Formula  Symmetry  Case  Theory  Result  lab value
monoclinic HfO2  P21/c  +2.4% uniaxial strain along [010]  GGA-PBE  theoretical band gap 4.0 eV  unstrained HfO2 (monoclinic, P21/c): band gap = 5.7 eV
VWSe3Te  -  sheet  GGA-PBE  net magnetic moment 0.1 μB/atom  -